{"formula": "orthorhombic indium gallium aluminum arsenide InGa2Al2As5", "sg": "Imm2", "xc": "DFT (LDA)", "unit cell dimension a [Å]": 4.036, "unit-cell parameter b [Å]": 4.040, "unit-cell parameter c [Å]": 28.53, "mass density [g cm⁻³]": 4.875, "average nearest-neighbor distance ⟨dNN⟩ [Å]": 2.457, "smallest interatomic separation [Å]": 2.437}